Computed values

At the DFT-PBEsol level, a neutral O vacancy (site 4 of 5) in Ca2VMnO7 [Cm] (33-atom cell) shows a net μ_spin per cell of 8 μB and a largest single-site spin moment (m_max) of 2.168 μB.